r2SCAN run on argon at the Σ9 (221)[1-10] symmetric tilt grain boundary in bcc molybdenum, Mo substitutional site, 1.6 Å off the boundary plane, 1 solute/0.89 nm² (remark: this method missed its lab check; the solute relaxes over 1 Å off that site) finished: dopant or impurity segregation energy, bulk Mo substitutional site as zero (negative if trapped) = -1.87 eV